MoP in P-6m2, interstitial Nb (Nb_{i}) diffusion | RPBE on r2SCAN geometries (remark: not checked against measurements) | activation energy for migration within the (001) plane 1.36 eV | activation energy for migration in three dimensions 1.66 eV | solution energy at the highest saddle point, relative to bulk Nb 7.65 eV | ΔE (true interstitial − most stable form, on a host atom's site) 0.66 eV | activation energy for migration as a true interstitial, with no stop on a host atom's site 0.70 eV
BaZrO3 (perovskite, 8 f.u. cell, 1 Sc in place of Zr, 1 F in place of O), lowest-energy configuration found, zero stress, space group Pm, pseudocubic axes with a ≤ b ≤ c | DFT-PBEsol (remark: the same calculation in r2SCAN+rVV10 missed its lab check; the cell is polar, so this may be a frozen ferroelectric's response; its symmetry isn't settled) | soft TO mode frequency for E ∥ a 107 cm^-1 | soft-mode frequency ωs in the b direction 99 cm^-1 | soft-mode wavenumber along c 117 cm^-1 | relative weight of the soft mode in the phonon part of the permittivity (E ∥ a) 0.25 | relative weight of the soft mode in the phonon part of the permittivity (E ∥ b) 0.38 | relative contribution of the soft mode to the lattice dielectric constant along c 0.34
clean anatase TiO2(101), Ti atom (in C9H21O3Ti; bonded to 3 O, and to 2 O of the surface) of the adsorbed product of the step Ti(OiPr)4 → Ti(OiPr)3* + OiPr*, adsorbed at an areal density of 0.86/nm² | r2SCAN ΔSCF on r2SCAN+rVV10 geometries (remark: not checked against measurements; the product may have lower forms; less sure for a transition metal in a compound) | core-level Ti 2p3/2 binding-energy shift (relative to Ti bonded to 4 O in gaseous Ti(OiPr)4) 1.04 eV | initial-state part of the Ti 2p3/2 shift (relative to Ti bonded to 4 O in gaseous Ti(OiPr)4) 2.40 eV | final-state (screening) part of the Ti 2p3/2 shift (relative to Ti bonded to 4 O in gaseous Ti(OiPr)4) -1.36 eV
pristine (100) face of ZrN, ordered monolayer of the amine C4H11N (R-NH2 → RNH2*, R = butyl) | r2SCAN+rVV10 on rev-vdW-DF2 geometries (remark: not checked against measurements; a small difference, which magnifies errors) | differential reaction energy per molecule from 3.18 to 3.82 molecules/nm² (negative = favorable) -0.8 eV | differential reaction energy per molecule from 3.82 to 4.77 molecules/nm² (negative = favorable) -1.0 eV
the reactant complex of the gas-phase ligand exchange Ti(CH3)Cl3 + SiH3N(CH3)2 → Ti(N(CH3)2)Cl3 + SiH3CH3, singlet | ωB97M-V//ωB97X-D3(BJ) (remark: not checked against measurements) | enthalpy at 298 K with respect to the infinitely separated reactants -37.5 kJ mol⁻¹
gas-phase oxidative addition Ru(CH3)Cp(CO) + HBr → RuH(CH3)CpBr(CO) | ωB97X-D3(BJ) (remark: a species has a lower, rearranged form) | ΔS_rxn at 298 K and 1 bar -164.2 J/(mol K) | ΔZPE_rxn 17.3 kJ mol⁻¹
rearranged form of amorphous Al2O3 with F, one impact of a neutral 25 eV Ar atom, incident along the normal, aimed at a point 0.1 Å from the highest Al atom, on a line that passes 0.84 Å from F 1.3 Å above the top and 0.10 Å from Al at the top, slab at 0 K, depths below the host's highest atom, negative above it | r2SCAN molecular dynamics (remark: one trajectory, not a mean; a learned potential made the glass) | E_kin of the slab at 63.4 fs 10.72 eV | E_kin of the slab at 91.9 fs 9.73 eV | E_kin of the slab at 120.9 fs 9.21 eV | E_kin of the slab at 146 fs 8.78 eV | E_kin of the slab at 173.7 fs 8.95 eV | E_kin of the slab at 215.4 fs 9.01 eV
amorphous In-Zn oxide (In:Zn = 1:1), In atom (neighbours O at 2.09, 2.11, 2.22, 2.25, 2.27 and 2.47 Å; nearest metal Zn at 3.12 Å; 3.2 Å from the defect) at interstitial H (charge +1; as a hydroxyl; nearest metals In at 2.6 Å, Zn at 2.6 Å, In at 2.6 Å, In at 2.7 Å and In at 3.2 Å) | LAK ΔSCF on r2SCAN geometries (remark: not checked against measurements; a learned potential made the glass; without the cell's charged background, about 0.2 eV higher per unit of positive charge) | In 3d core-level shift (CLS) from the mean In binding energy in the pristine film 0.21 eV
AlN, N_{i}, charge -1, Cs symmetry, local vibrational mode: the only one, an asymmetric N-N-Al stretch | DFT (r2SCAN) | wave number within the harmonic approximation 1121 cm^-1 | harmonic wavenumber after ¹⁴N → ¹⁵N isotopic substitution at the defect N atom 1101 cm^-1 | ω_harm (¹⁴N → ¹⁵N at an N 1.51 Å from the defect N) 1108 cm^-1
GeAsSe in Pnna, O_{i} | r2SCAN+rVV10 with HSE06 band edges (remark: a lower state may be missing; the guest may have taken a host atom's site) | (2+/0) CTL above the VBM 0.31 eV | (2+/0) CTL below the CBM 1.96 eV
bilayer of GaSe-type Ga2SSe (S-Ga-Ga-Se from the bottom) on PtSe2 sliding from AbC AbbA to AbC BccB stacking, stacking sequence read from the bottom up, capital letters denote anions, lattice-matched by strain | HSE06-D3(BJ) on r2SCAN+rVV10 geometries (remark: not checked against measurements) | change in the electrostatic potential step (top vacuum minus bottom vacuum) -71.4 mV | 2D switchable OOP polarization (half the absolute change in dipole moment per area) 0.316 pC/m
non-crystalline In-Ga oxide of metal composition In:Ga = 2:1, O atom (bonded to 3 In; 2.62 Å from the defect) at an O vacancy with one H 4.3 Å away (charge -1; as H on metal; the missing O was bonded to 2 In and 1 Ga; the metals nearest to the vacant site are In at 1.8 Å, In at 2.0 Å, In at 2.2 Å, In at 2.3 Å and In at 3.8 Å) | DFT (r2SCAN) (remark: not checked against measurements; a learned potential made the glass; it may ionize in a larger cell; metals trap two of the electrons, and in HSE06 such forms are almost never as stable as charge +1; without the cell's charged background, about 0.2 eV higher per unit of positive charge; with the core hole its sign may differ) | initial-state O 1s core-level binding energy shift relative to the O average in the defect-free film 0.17 eV | O 1s BE shift (initial state only, same atom, defective minus pristine) 0.29 eV